First-principles data

Task: estimate the RPBE//rev-vdW-DF2 result for the reaction Hf(CH3O)(MeCp)2(CH3)(g) + SiH3N(CH3)2(g) → HfSi(s) + 2 cyclo[C(CH2)CHCHCHCH](g) + CH3NCH2(g) + HCHO(g) + 3 H2(g) + CH4(g) (remark: this method missed its lab check, putting depositions too far uphill).
Answer: electronic contribution to the reaction energy 5.18 eV, free energy of reaction, ΔGr, at 200 °C and a partial pressure of 1 bar for each gas 0.64 eV, free energy of reaction, ΔGr, at 300 °C and a partial pressure of 1 bar for each gas -0.16 eV and free energy of reaction, ΔGr, at 400 °C and a partial pressure of 1 bar for each gas -0.96 eV

Q: What does optB88-vdW//rev-vdW-DF2 give for the reaction Ru(acac)3(g) → Ru(s) + 9/2 C2H4(g) + 6 CO(g) + 3/2 H2(g) (acac: acetylacetonate) (remark: this method missed its lab check, putting depositions too far uphill)?
A: The electronic contribution to the reaction energy is 9.79 eV, the free energy of reaction, ΔGr, at 200 °C and a partial pressure of 1 bar for each gas is 0.53 eV, the free energy of reaction, ΔGr, at 300 °C and a partial pressure of 1 bar for each gas is -1.17 eV and the free energy of reaction, ΔGr, at 400 °C and a partial pressure of 1 bar for each gas is -2.86 eV.

Q: What does rev-vdW-DF2 give for the deposition of MoSi2(s) from MoI4(g) and 12 SiH2Cl2(g), releasing 8 SiHCl3(g), 2 SiI2(g) and 8 H2(g) (remark: this method missed its lab check, putting depositions too far uphill)?
A: The electronic contribution to the reaction energy is -1.31 eV, the free energy of reaction, ΔGr, at 200 °C and a partial pressure of 1 bar for each gas is -3.85 eV, the free energy of reaction, ΔGr, at 300 °C and a partial pressure of 1 bar for each gas is -4.30 eV and the free energy of reaction, ΔGr, at 400 °C and a partial pressure of 1 bar for each gas is -4.77 eV.

Task: estimate the rev-vdW-DF2 result for the reaction Ti(N(CH3)2)2Cl2(g) + 4 Si2H6(g) → TiSi2(s) + 2 CH3NCH2(g) + 2 SiH3Cl(g) + 2 H2(g) + 4 SiH4(g) (remark: this method missed its lab check, putting depositions too far uphill).
Answer: electronic contribution to the reaction energy 2.14 eV, free energy of reaction, ΔGr, at 200 °C and a partial pressure of 1 bar for each gas -1.03 eV, free energy of reaction, ΔGr, at 300 °C and a partial pressure of 1 bar for each gas -1.59 eV and free energy of reaction, ΔGr, at 400 °C and a partial pressure of 1 bar for each gas -2.14 eV

Q: What does RPBE//rev-vdW-DF2 give for the reaction Ni(acac)2(g) + 12 N2O(g) → Ni(s) + 6 CO2(g) + 4 CO(g) + 7 H2(g) + 12 N2(g) (acac: acetylacetonate) (remark: this method missed its lab check, putting depositions too far uphill)?
A: The electronic contribution to the reaction energy is -22.93 eV, the free energy of reaction, ΔGr, at 200 °C and a partial pressure of 1 bar for each gas is -35.83 eV, the free energy of reaction, ΔGr, at 300 °C and a partial pressure of 1 bar for each gas is -38.07 eV and the free energy of reaction, ΔGr, at 400 °C and a partial pressure of 1 bar for each gas is -40.34 eV.

Task: estimate the RPBE//rev-vdW-DF2 result for the reaction Ir(C2H4)2Cp(g) + 9/16 N2H4(g) → Ir(s) + 7/8 CpH(g) + 7/4 C2H4(g) + 9/8 HCN(g) + 15/16 H2(g) (remark: this method missed its lab check, putting depositions too far uphill).
Answer: electronic contribution to the reaction energy 0.71 eV, free energy of reaction, ΔGr, at 200 °C and a partial pressure of 1 bar for each gas -1.96 eV, free energy of reaction, ΔGr, at 300 °C and a partial pressure of 1 bar for each gas -2.43 eV and free energy of reaction, ΔGr, at 400 °C and a partial pressure of 1 bar for each gas -2.90 eV

Task: estimate the optB88-vdW//rev-vdW-DF2 result for the reaction WH2Cp2(g) + 10 H2O2(g) → W(s) + 10 CO2(g) + 16 H2(g) (remark: this method missed its lab check, putting depositions too far uphill).
Answer: electronic contribution to the reaction energy -27.38 eV, free energy of reaction, ΔGr, at 200 °C and a partial pressure of 1 bar for each gas -38.62 eV, free energy of reaction, ΔGr, at 300 °C and a partial pressure of 1 bar for each gas -40.37 eV and free energy of reaction, ΔGr, at 400 °C and a partial pressure of 1 bar for each gas -42.14 eV

Task: estimate the RPBE//rev-vdW-DF2 result for the reaction Rh(EtCp)(CO)2(g) + 5/14 CH3CH(CH3)OH(g) → Rh(s) + 5/7 cyclo[C(CHCH3)CHCHCHCH](g) + 5/14 CH3C(CH2)OH(g) + 2 CH2CO(g) (remark: this method missed its lab check, putting depositions too far uphill).
Answer: electronic contribution to the reaction energy 2.68 eV, free energy of reaction, ΔGr, at 200 °C and a partial pressure of 1 bar for each gas 1.11 eV, free energy of reaction, ΔGr, at 300 °C and a partial pressure of 1 bar for each gas 0.82 eV and free energy of reaction, ΔGr, at 400 °C and a partial pressure of 1 bar for each gas 0.54 eV